crystal & symmetry & functional & remark & formation energy [eV/atom] \\
\hline
Au5Ag & P-62m & DFT-r2SCAN & - & -0.04 \\
Pd₅MnMg₄ & P4/mmm, tetragonal & DFT-r2SCAN & not the ground state & -0.67 \\
Sn₅AlMn₆Zr & P-6m2, hexagonal & DFT-r2SCAN & doubtful & -0.17 \\
CdCa₂O₃ & P-3m1, trigonal & DFT-HSE06 & - & -2.39 \\
VMo₂Se₆ & Cm, monoclinic & BEEF-vdW & doubtful: it includes the strain energy of another functional's geometry & -0.62 \\
BiPd₄P & Cm, monoclinic & DFT-PBEsol & - & -0.35 \\
ordered Ba₀.₅Sr₀.₂₅Ca₀.₂₅ & P4mm, tetragonal & OFR2 & doubtful: it includes the strain energy of another functional's geometry & 0.02 \\
Al₂CuNiIr₂Zr₂ & P-4m2, tetragonal & DFT-PBEsol & - & -0.68 \\
MgCdZn3Te5 & Cm & DFT-PBEsol & - & -0.47 \\
VAu₂BaSe₄ & I222, orthorhombic & DFT-PBEsol & - & -0.69 \\
Y₂Ge₃N₄O₃ & P-42₁m, tetragonal & MACE-MPA-0 (machine-learned potential) & - & -1.44 \\
Pt₃Co & Pmmm, orthorhombic & optB88-vdW & doubtful: it includes the strain energy of another functional's geometry & -0.03 \\
VNb₂HfC₄ & I4/mmm, tetragonal & MACE-MPA-0 (machine-learned potential) & - & -0.63 \\
AgAu₈ & I4/mmm, tetragonal & r²SCAN+SOC & doubtful: it includes the strain energy of another functional's geometry & -0.02 \\
CuY₃O & Cmcm, orthorhombic & r²SCAN+D3(BJ)-ATM & doubtful: it includes the strain energy of another functional's geometry & -1.39 \\
Mg2Cd5S5Se2 & Cm & SCAN+rVV10 & doubtful: it includes the strain energy of another functional's geometry & -1.00 \\